Calculated properties

DFT-r2SCAN gives Ni₄NdCa₃ (Pm, no. 6) (remark: 4f levels left out) a computed Eg of 0.00 eV.

DFT-HSE06 gives CuDyBaTe₃ (Cmcm, no. 63) (remark: 4f levels left out) a computed Eg of 1.11 eV.

DFT-r2SCAN gives pyrochlore lutetium digermanate (Fd3̄m, no. 227) a computed Eg of 4.11 eV.

DFT-HSE06 gives SnHfGeS₆ (P312, no. 149) a computed Eg of 1.44 eV.

DFT-HSE06 predicts that NaAs₄O₆Br (R3m, no. 160) has a computed Eg of 4.31 eV.

DFT-HSE06 predicts that Ta3N5 (Cmcm) has a computed Eg of 2.26 eV.

DFT-HSE06 predicts that NaAs4O6I (P6/mmm) has a computed Eg of 3.59 eV.

DFT-HSE06 gives PbZrF6 (Cmme) a computed Eg of 6.57 eV.

an optimally tuned hybrid with spin-orbit coupling predicts that Cu₂B₃N₃I₂ (P321, no. 150) has a computed Eg of 3.82 eV.

DD-r2SCANH gives VO₄B (P3, no. 143) a computed Eg of 6.73 eV.

DFT-HSE06 gives Cu₂CaS₂ (P3̄m1, no. 164) a computed Eg of 2.48 eV.

DFT-HSE06 gives PbGeS₂ (P2₁/m, no. 11) a computed Eg of 1.06 eV.

DFT-r2SCAN predicts that AuPd₂Hf (I4/mmm, no. 139) has a computed Eg of 0.00 eV.

DFT-HSE06 predicts that indium oxide fluoride (Pbcm, no. 57) has a computed Eg of 2.82 eV.

DFT-HSE06 gives LuHSe (P-6m2) a computed Eg of 2.16 eV.

DFT-PBE gives Cu₂ErSi₂ (I4/mmm, no. 139) (remark: 4f levels left out) a computed Eg of 0.00 eV.

DFT-HSE06 predicts that BeZnTe₂ (Pmn2₁, no. 31) has a computed Eg of 2.62 eV.

DFT-HSE06 gives Sr2AlSbO6 (Fm-3m) a computed Eg of 4.10 eV.

G0W0 with spin-orbit coupling predicts that Zn₄CdCl₁₀ (P4₂/n, no. 86) has a computed Eg of 6.41 eV.

DFT-r2SCAN predicts that Th2As2N (Cmcm) has a computed Eg of 0.00 eV.

DFT-HSE06 gives LiNaIBr (P3m1, no. 156) a computed Eg of 5.03 eV.

DFT-HSE06 predicts that AuCsH₂ (P4/mmm, no. 123) has a computed Eg of 2.84 eV.

DFT-HSE06 gives dicesium trisulfide (Cmc2₁, no. 36) a computed Eg of 2.42 eV.

DD-r2SCANH with spin-orbit coupling predicts that metaarsenious acid (Iba2, no. 45) has a computed Eg of 6.53 eV.